* Ge2 Lu1 O7 Sc1 [C2, monoclinic]: r2SCAN hole effective mass (harmonic mean over directions) 2.418 m_0
* Rh2SbAsSe2 [P21]: r2SCAN hole effective mass (harmonic mean over directions) 0.359 m_0, maximum zone-centre phonon frequency ω_max of the modelled cell 264.8 cm⁻¹, E_mix (ref. RhSbSe and RhAsSe, both P213) 26.29 meV atom⁻¹
* S2 Se4 Sn2 Zr1 [P3m1, trigonal]: TASK hole effective mass (harmonic mean over directions) 0.654 m_0
* Ga4SnSb2Te [I-42m]: LMBJ hole effective mass (harmonic mean over directions) 0.121 m_0
* HfSiGe2O8 [C2/m]: PBEsol hole effective mass (harmonic mean over directions) 1.587 m_0, G_H 130.7 GPa, VRH Young's modulus 331.1 GPa, Voigt-Reuss-Hill Poisson ratio ν_VRH 0.266, longitudinal sound speed in the polycrystalline material 7.748 km s⁻¹
* Ca1 S4 Sr3 [Pm-3m, cubic]: SG4 hole effective mass (harmonic mean over directions) 0.488 m_0, G_H 35.55 GPa, VRH Young's modulus 87.58 GPa, elastic stiffness constant C11 125.6 GPa, elastic stiffness constant C12 18.86 GPa, elastic stiffness constant C44 26.93 GPa
* Cl6 Cs1 Sr1 Tl1 [P312, trigonal]: PBEsol (remark: doubtful) hole effective mass (harmonic mean over directions) 5.006 m_0
* Ge2 S5 Te1 Zr1 [Cm, monoclinic]: r2SCAN+SOC hole effective mass (harmonic mean over directions) 0.852 m_0
* KCuS [P63/mmc]: r2SCAN hole effective mass (harmonic mean over directions) 0.326 m_0
* Br6 In1 Na1 Sr2 [R3, rhombohedral]: GAM hole effective mass (harmonic mean over directions) 4.524 m_0
* As2 Bi2 K1 Rb3 Sr4 [Imm2, orthorhombic]: r2SCAN hole effective mass (harmonic mean over directions) 0.982 m_0, maximum zone-centre phonon frequency ω_max of the modelled cell 158.2 cm⁻¹, E_mix (ref. KRb3Sr4Bi4 and KRb3Sr4As4, both I4mm) 8.491 meV atom⁻¹
* Na5LiCl3Br3 [P1]: PBEsol (remark: doubtful) hole effective mass (harmonic mean over directions) 2.341 m_0
* ZnHg3S2Se2 [C2]: HSE06 hole effective mass (harmonic mean over directions) 0.150 m_0, E_mix (ref. Hg2SSe and Zn2SSe, both I-42d) 4.184 meV atom⁻¹
* Hf1 Pt1 Si1 [F-43m, cubic]: GLLB-SC hole effective mass (harmonic mean over directions) 0.414 m_0
* InAl3AsSb3 [R3m]: r2SCAN+rVV10 hole effective mass (harmonic mean over directions) 0.172 m_0
* H2 Hf1 Se1 [R3m, rhombohedral]: GLLB-SC hole effective mass (harmonic mean over directions) 0.504 m_0
* Au1 Cl2 K1 [R-3m, rhombohedral]: mTASK (remark: doubtful) hole effective mass (harmonic mean over directions) 3.562 m_0
* Y2Ag2Se3S [Cm]: MVS hole effective mass (harmonic mean over directions) 0.750 m_0
* Cd5 Hg1 Te6 [P3m1, trigonal]: r2SCAN hole effective mass (harmonic mean over directions) 0.187 m_0
* Ca1 Cl2 N2 [C2/m, monoclinic]: r2SCAN+rVV10 (remark: doubtful) hole effective mass (harmonic mean over directions) 4.477 m_0
* Cl1 F2 Rb1 [R-3m, rhombohedral]: LDA (remark: doubtful) hole effective mass (harmonic mean over directions) 3.663 m_0
* Ge1 In4 O8 [C2/m, monoclinic]: r2SCAN (remark: doubtful) hole effective mass (harmonic mean over directions) 5.428 m_0
* Hf2 O6 Ti1 [P-31m, trigonal]: r2SCAN+rVV10 hole effective mass (harmonic mean over directions) 0.807 m_0
* Ge1 O8 Si1 Sn2 [Cmm2, orthorhombic]: r2SCAN-L hole effective mass (harmonic mean over directions) 1.584 m_0